First-principles data

Crystal  Case  Theory  Remark  Initial-state chemical shift of the O 1s binding energy from its mean in the defect-free film [eV]  ΔEB(O 1s, initial state) with respect to the same site in the defect-free cell [eV]
low-density a-InGaZnO₄ model with ρ = 4.75 g·cm⁻³  O atom (bonded to 2 In and 2 Zn; 3.79 Å from the defect) at an O vacancy holding two H (charge +2; as one H on metal and a hydroxyl; the missing O was bonded to 2 In, 1 Ga and 1 Zn; nearest metals Zn at 2.0 Å, Ga at 2.1 Å, In at 2.6 Å, In at 2.7 Å and Ga at 3.3 Å)  r2SCAN  not checked against measurements; a learned potential made the glass; without the cell's charged background, about 0.2 eV higher per unit of positive charge; with the core hole its sign may differ  0.23  0.42